DFT (r2SCAN) gives the Σ99 (771)[1-10] symmetric tilt grain boundary in rock-salt MgO (remark: a lower structure may exist; may depend on the cell's size) a maximum interstitial hole radius (hole center to nearest nucleus) of 1.82 Å.